{"formula": "C6H6IP", "sg": "P21/m, monoclinic", "case": "-0.8% strain applied along the [010] axis", "xc": "r2SCAN+D3(BJ)", "mean electron mass [m_e]": 1.27}
{"formula": "Ni3CuAl6", "sg": "P3m1, trigonal", "xc": "GGA-PBEsol", "energy of formation [eV/atom]": -0.53}
{"formula": "NbRuFeIn", "sg": "F-43m, cubic", "case": "biaxial ε∥ = -1.5%, (001) plane", "xc": "LAK", "energy relative to the unstrained cell [meV/atom]": 7.650, "mean in-plane stress, positive in tension [GPa]": -5.052}
{"formula": "Ru5Mn3", "sg": "I4/mmm, tetragonal", "xc": "MACE-MPA-0 (machine-learned potential)", "remark": "not the ground state", "elastic constant C44 [GPa]": 155.9, "Poisson's ratio (Hill average)": 0.254, "longitudinal speed of sound in a polycrystal [km/s]": 5.929, "transverse speed of sound in a polycrystal [km/s]": 3.405, "elastic Debye temperature [K]": 475.8}
{"formula": "Lu3Zn4Si2", "sg": "P-62m, hexagonal", "xc": "PET-OMAD-S (machine-learned potential)", "remark": "without LO-TO splitting", "top optical phonon [cm-1]": 293}
{"formula": "C10H14O4Pd", "sg": "P-1", "xc": "rVV10", "volume [Å³/atom]": 9.0}
{"formula": "CrAsSe", "sg": "Pca21, orthorhombic", "case": "parallel spin alignment", "xc": "r²SCAN", "volume [Å³/atom]": 19.1}
{"formula": "FeRhPd2", "sg": "P4/mmm, tetragonal", "case": "collinear up-up-down state", "xc": "GGA-PBEsol", "calculated band gap [eV]": 0.00}
{"formula": "TiAg6Al5", "sg": "Cmmm", "case": "+1% biaxial strain in the (001) plane", "xc": "GGA-PBEsol", "density of states within about 0.4 eV of the Fermi level [states/eV per atom]": 0.442, "energy relative to the unstrained cell [meV/atom]": 0.158, "mean in-plane stress, positive in tension [GPa]": 0.099}
{"formula": "NbMoS4", "sg": "R3m", "xc": "rev-vdW-DF2", "calculated band gap [eV]": 0.00}
{"formula": "Ru2NiAl3", "sg": "P4/mmm", "xc": "vdW-DF2", "calculated band gap [eV]": 0.00}
{"formula": "Ga2TaPO8", "sg": "Cmmm, orthorhombic", "case": "pressurized to 6 GPa", "xc": "r2SCAN+rVV10", "calculated band gap [eV]": 1.92}